Task: estimate the rev-vdW-DF2 result for the band of the Hf-N stretch of N bonded to two C and Hf (mixed with the skeletal bend at N bonded to two C and Hf; the lower in wavenumber of 2 such; 2 modes per cell) at the reacting site before the step O-H* + O-Hf(NEtMe)3* → (O)2Hf(NEtMe)2* + HNEtMe (earlier: Hf(NEtMe)4 binds at O-H and loses NEtMe as HNEtMe) on a-SiO₂ surface at a coverage of 4.1 OH/nm² (1.5 nm² supercell) (remark: such values missed their lab check in r2SCAN+rVV10; one small patch, and a learned potential made the glass).
Answer: intensity-weighted centroid of the harmonic frequencies 501 cm^-1

Task: estimate the r²SCAN+rVV10 result for the band of the wag of BH2 bonded to Si (one mode per cell) at the reacting site after the step BH3(g) → BH2* + H* (at two bonded surface atoms (bare Si and bare Si)) on otherwise H-saturated Si(110) surface (1.3 nm² supercell) (remark: the product may have lower forms).
Answer: vibrational frequency in the harmonic approximation 872 cm^-1 and harmonic vibrational frequency upon H-to-D isotopic substitution 691 cm^-1

Task: estimate the r2SCAN result for the O-P pair (Oᵢ–P(Si)) in β-Si₃N₄ in P6₃/m (charge -1, Cs symmetry, further mode above the host's phonon bands: the only one, largest on an N with 2 Si as neighbours).
Answer: vibrational frequency in the harmonic approximation 1217 cm^-1